DFT results

- AuAg<sub>4</sub>Zn<sub>4</sub>(110) (I4/mmm), 18.6 Å film: r2SCAN meta-GGA (remark: doubtful: it includes the strain energy of another functional's geometry) surface formation energy 1.00 J/m²
- KNa<sub>2</sub>Au<sub>3</sub>P<sub>2</sub> (R-3m), neutral K<sub>Au</sub>, 32-atom cell: r2SCAN meta-GGA maximum host-atom displacement 0.722 angstrom
- V<sub>3</sub>Ni (Pm-3n): r2SCAN+rVV10 average DOS within approximately ±0.4 eV of the Fermi level 1.272 states/eV per atom
- Cu<sub>2</sub>In<sub>3</sub> (P-3m1), Sn<sub>In</sub> (11-fold site), 1 in 18: N12 average DOS within approximately ±0.4 eV of the Fermi level 0.338 states/eV per atom